At the r²SCAN level, V_O near the interface of SiO2 on Si0.75Ge0.25(001), Si0.75Ge0.25 lattice-matched in plane to Si (0.4 Å into the amorphous SiO2 from interface 1) (remark: one site in one model; one charge is only metastable; the same calculation in HSE06 missed its lab check) shows a +2/+1 trap level above the Si0.75Ge0.25 valence band edge of -0.29 eV, a +2/0 trap level above the Si0.75Ge0.25 valence band edge of -1.59 eV and a +1/0 trap level above the Si0.75Ge0.25 valence band edge of -2.89 eV.